Calculated properties

With rev-vdW-DF2, we obtain for GaMe3-adsorbed clean Ru(10-10) slab (coverage 1.09 × 10¹⁴ cm⁻², molecular state) (remark: at best metastable, as a reacted form is lower in r2SCAN+rVV10) a minimum C-Ru distance between adsorbate C and surface Ru of 2.59 Å.